Calculated properties

[ωB97M-V//ωB97X-D3(BJ)] gas-phase dissociation Rh(OMe)3⁻ → Rh(OMe)2⁻ (rearranged) + OCH3 (remark: not checked against measurements; unsure, as CCSD(T) disagrees): ΔE of dissociation at 0 K = 2.33 eV
[ωB97M-V//ωB97X-D3(BJ)] gas-phase O-loss channel [IrO2H]⁺ → [Ir(O)H]⁺ + O (remark: not checked against measurements; unsure, as CCSD(T) disagrees): ΔE of dissociation at 0 K = 4.06 eV
[ωB97M-V//ωB97X-D3(BJ)] loss of Br⁻ from gaseous TaBr⁻ leaving a neutral Ta atom (remark: not checked against measurements; an atom's spin-orbit lowering may be too small): ΔE of dissociation at 0 K = 1.53 eV
[ωB97M-V//ωB97X-D3(BJ)] the gas-phase dissociation Zr(NEtMe)2⁺ (rearranged) → Zr(NEtMe) + NEtMe⁺ (rearranged) (remark: not checked against measurements; a ground state's spin is unsure): ΔE of dissociation at 0 K = 3.91 eV
[ωB97M-V//ωB97X-D3(BJ)] gas-phase dissociation GeH2(OMe2)⁻ (in loosely held pieces) → GeH2⁻ + Me2O (remark: not checked against measurements): ΔE of dissociation at 0 K = 0.23 eV
[ωB97M-V//ωB97X-D3(BJ)] gas-phase dissociation AlH(nPr)⁻ → AlH + nPr⁻ (remark: not checked against measurements): ΔE of dissociation at 0 K = 2.75 eV
[ωB97M-V//ωB97X-D3(BJ)] unimolecular decomposition of the isolated GaCl(AsH3) cation to GaCl + AsH3⁺ (remark: not checked against measurements): ΔE of dissociation at 0 K = 1.36 eV
[ωB97M-V//ωB97X-D3(BJ)] gas-phase release of a singly charged chlorine cation from IrCl3Br⁺ to form IrCl2Br (remark: not checked against measurements): ΔE of dissociation at 0 K = 5.80 eV
[ωB97M-V//ωB97X-D3(BJ)] gas-phase Br-loss channel [PHBr2]⁺ → [PHBr]⁺ + Br (remark: not checked against measurements): ΔE of dissociation at 0 K = 2.08 eV
[ωB97M-V//ωB97X-D3(BJ)] gas-phase dissociation HfCpH⁻ → HfH⁻ + Cp (remark: not checked against measurements): ΔE of dissociation at 0 K = 4.63 eV
[ωB97M-V//ωB97X-D3(BJ)] the gas-phase dissociation SnPhCl3⁻ → SnCl3⁻ + Ph (remark: not checked against measurements): ΔE of dissociation at 0 K = 1.07 eV
[ωB97M-V//ωB97X-D3(BJ)] gas-phase Cl-loss channel [WOCl4(OH2)]⁺ → [WOCl3(OH2)]⁺ + Cl (remark: not checked against measurements): ΔE of dissociation at 0 K = 0.61 eV
[ωB97M-V//ωB97X-D3(BJ)] gas-phase release of a singly charged oxygen cation from RuO3F⁺ to form RuO2F (remark: not checked against measurements; unsure, as CCSD(T) disagrees; the double hybrid and the other functionals disagree): ΔE of dissociation at 0 K = 6.03 eV
[ωB97M-V//ωB97X-D3(BJ)] formation of Br⁺ and SbOBr by cleavage of the rearranged molecular ion SbOBr2⁺ in the gas phase (remark: not checked against measurements): ΔE of dissociation at 0 K = 4.16 eV
[ωB97M-V//ωB97X-D3(BJ)] gas-phase dissociation GeMe(OMe)⁻ → GeMe + OCH3⁻ (remark: not checked against measurements): ΔE of dissociation at 0 K = 2.67 eV
[ωB97M-V//ωB97X-D3(BJ)] gas-phase dissociation GeH2(py)⁻ → GeH(py) + H⁻, py: pyridine (remark: not checked against measurements): ΔE of dissociation at 0 K = 2.77 eV